{"formula": "CaSn2Sb", "sg": "P4/mmm", "xc": "SOGGA", "density of states within about 0.2 eV of the Fermi level [states/eV per atom]": 0.496}
{"formula": "infinite-layer SrCuO2", "xc": "DFT-LDA", "density of states within about 0.2 eV of the Fermi level [states/eV per atom]": 0.181, "mean Fermi velocity [10⁵ m/s]": 6.666}
{"formula": "OsTlOCl4", "sg": "C2/m, No. 12", "case": "biaxially strained by +3% in the (100) plane, cell otherwise fixed", "xc": "r2SCAN meta-GGA", "density of states within about 0.2 eV of the Fermi level [states/eV per atom]": 0.528}
{"formula": "SrCaBr2", "sg": "R-3m, No. 166", "case": "under uniaxial strain of -3% in the [1-100] direction", "xc": "DFT (PBEsol)", "density of states within about 0.2 eV of the Fermi level [states/eV per atom]": 0.606, "mean Fermi velocity [10⁵ m/s]": 3.383, "energy relative to the unstrained cell [meV/atom]": 1.941, "uniaxial stress, positive in tension [GPa]": -0.539}
{"formula": "PdCu2Sn4", "sg": "R-3m, No. 166", "xc": "DFT-LDA", "density of states within about 0.2 eV of the Fermi level [states/eV per atom]": 0.377}
{"formula": "CaLi2In", "sg": "Fm-3m, No. 225", "case": "in the unit cell of CaAu2In", "xc": "r2SCAN-L", "density of states within about 0.2 eV of the Fermi level [states/eV per atom]": 0.643, "mean Fermi velocity [10⁵ m/s]": 4.182}
{"formula": "Hf2Ta2C3N", "sg": "Pmmm", "xc": "r2SCAN meta-GGA", "density of states within about 0.2 eV of the Fermi level [states/eV per atom]": 0.207}
{"formula": "Mo2Ga", "sg": "I4/mmm, No. 139", "xc": "r2SCAN meta-GGA", "density of states within about 0.2 eV of the Fermi level [states/eV per atom]": 0.800, "mean Fermi velocity [10⁵ m/s]": 3.623, "Drude plasma energy (mean over directions) [eV]": 5.108, "Drude plasma energy (in the basal plane) [eV]": 4.857, "Drude plasma energy (along c) [eV]": 5.574, "resistivity times mean free path, ρλ (mean over directions) [10⁻¹⁶ Ω m²]": 9.276}
{"formula": "Hf2RhGa", "sg": "P4/mmm, No. 123", "xc": "HSE06 hybrid DFT", "density of states within about 0.2 eV of the Fermi level [states/eV per atom]": 0.646, "mean Fermi velocity [10⁵ m/s]": 4.791}
{"formula": "Zr3NiN", "sg": "Cmcm, No. 63", "xc": "HSE06 hybrid DFT", "density of states within about 0.2 eV of the Fermi level [states/eV per atom]": 0.368}
{"formula": "YGa2", "sg": "Cmcm, No. 63", "case": "in the unit cell of ScGa2", "xc": "DFT-LDA", "density of states within about 0.2 eV of the Fermi level [states/eV per atom]": 0.477}
{"formula": "Ba2AgSi", "sg": "R3m, No. 160", "xc": "HSE06 hybrid DFT", "density of states within about 0.2 eV of the Fermi level [states/eV per atom]": 0.387, "mean Fermi velocity [10⁵ m/s]": 3.762, "shear modulus (Hill average) [GPa]": 7.33, "Young's modulus (Hill average) [GPa]": 19.07, "elastic constant C11 [GPa]": 53.49, "elastic constant C12 [GPa]": 11.22}
{"formula": "CoGe2", "sg": "Pnnm, No. 58", "xc": "optPBE-vdW", "density of states within about 0.2 eV of the Fermi level [states/eV per atom]": 0.565}
{"formula": "Hf3TaC2N2", "sg": "Cmmm, No. 65", "xc": "DFT (PBEsol)", "density of states within about 0.2 eV of the Fermi level [states/eV per atom]": 0.274, "shear modulus (Hill average) [GPa]": 196.4, "Young's modulus (Hill average) [GPa]": 479.7, "Poisson's ratio (Hill average)": 0.221, "longitudinal speed of sound in a polycrystal [km/s]": 6.289, "transverse speed of sound in a polycrystal [km/s]": 3.764}
{"formula": "L21 ZrRu2Sn", "case": "+0.5% (001) biaxial strain", "xc": "DFT-LDA", "density of states within about 0.2 eV of the Fermi level [states/eV per atom]": 0.120}
{"formula": "Hf3WAl2", "sg": "P-3m1, No. 164", "xc": "v2-sregTM", "density of states within about 0.2 eV of the Fermi level [states/eV per atom]": 0.252}
{"formula": "L21 GdPd2In", "xc": "PBEsol+U+SOC", "density of states within about 0.2 eV of the Fermi level [states/eV per atom]": 0.562, "largest spin moment on one atom [μB]": 6.882, "largest orbital moment on one atom, in size [μB]": 0.002}
{"formula": "SrCaAu2Al2", "sg": "P-3m1", "case": "on the lattice of SrCaAu2Ga2", "xc": "r2SCAN meta-GGA", "density of states within about 0.2 eV of the Fermi level [states/eV per atom]": 0.566, "Drude plasma energy (mean over directions) [eV]": 4.898, "Drude plasma energy (in the basal plane) [eV]": 5.557, "Drude plasma energy (along c) [eV]": 3.198, "resistivity times mean free path, ρλ (mean over directions) [10⁻¹⁶ Ω m²]": 14.48, "resistivity times mean free path, ρλ (in the basal plane) [10⁻¹⁶ Ω m²]": 11.61}
{"formula": "ZrNi2In", "sg": "Fm-3m", "case": "on the lattice of TiNi2In", "xc": "DFT (PBEsol)", "density of states within about 0.2 eV of the Fermi level [states/eV per atom]": 0.750, "mean Fermi velocity [10⁵ m/s]": 3.464, "largest spin moment on one atom [μB]": 0.000}
{"formula": "Sn2Ge3", "sg": "C2/m, No. 12", "xc": "r2SCAN meta-GGA", "density of states within about 0.2 eV of the Fermi level [states/eV per atom]": 0.019}
{"formula": "rock-salt InAs", "sg": "Fm-3m, No. 225", "case": "-2% (001) biaxial strain", "xc": "r2SCAN+SOC", "density of states within about 0.2 eV of the Fermi level [states/eV per atom]": 0.517, "mean Fermi velocity [10⁵ m/s]": 7.799, "energy relative to the unstrained cell [meV/atom]": 10.97, "mean in-plane stress, positive in tension [GPa]": -4.038}
{"formula": "L12 TiNi3", "xc": "GAM", "density of states within about 0.2 eV of the Fermi level [states/eV per atom]": 0.611, "mean Fermi velocity [10⁵ m/s]": 1.704, "shear modulus (Hill average) [GPa]": 98.50, "Young's modulus (Hill average) [GPa]": 245.8, "elastic constant C11 [GPa]": 246.7, "elastic constant C12 [GPa]": 120.2}
{"formula": "TiTaWCu", "sg": "F-43m, No. 216", "xc": "DFT-LDA", "density of states within about 0.2 eV of the Fermi level [states/eV per atom]": 0.887, "mean Fermi velocity [10⁵ m/s]": 3.569}
{"formula": "BaPdGe3", "sg": "I4mm, No. 107", "case": "at a pressure of 1 GPa", "xc": "DFT-LDA", "density of states within about 0.2 eV of the Fermi level [states/eV per atom]": 0.362}
{"formula": "Mo4SiC2P", "sg": "P-6m2, No. 187", "xc": "BEEF-vdW", "density of states within about 0.2 eV of the Fermi level [states/eV per atom]": 0.653}
{"formula": "MgRh2Si", "sg": "Fm-3m, No. 225", "xc": "DFT-LDA", "density of states within about 0.2 eV of the Fermi level [states/eV per atom]": 0.360, "mean Fermi velocity [10⁵ m/s]": 4.290}
{"formula": "ZrRh2", "sg": "Fd-3m, No. 227", "xc": "r2SCAN meta-GGA", "density of states within about 0.2 eV of the Fermi level [states/eV per atom]": 0.989}
{"formula": "CaRu2As2", "sg": "I4/mmm, No. 139", "xc": "MS-B86bl", "density of states within about 0.2 eV of the Fermi level [states/eV per atom]": 0.287}
{"formula": "TiO", "sg": "P-62m, No. 189", "case": "+3% (0001) biaxial strain", "xc": "GFN1-xTB (tight binding)", "density of states within about 0.2 eV of the Fermi level [states/eV per atom]": 1.016, "mean in-plane stress, positive in tension [GPa]": 9.466}
{"formula": "ZrCuIn", "sg": "P63mc, No. 186", "xc": "r2SCAN meta-GGA", "density of states within about 0.2 eV of the Fermi level [states/eV per atom]": 0.266}
{"formula": "Sn5Ge4Si", "sg": "Imm2, No. 44", "case": "+0.75% shear, axes [001] and [100]", "xc": "DFT (PBEsol)", "density of states within about 0.2 eV of the Fermi level [states/eV per atom]": 0.095, "energy relative to the unstrained cell [meV/atom]": 0.174, "shear stress [GPa]": 0.264}
{"formula": "Au3In", "sg": "Pmmn", "xc": "DFT (PBEsol)", "density of states within about 0.2 eV of the Fermi level [states/eV per atom]": 0.304}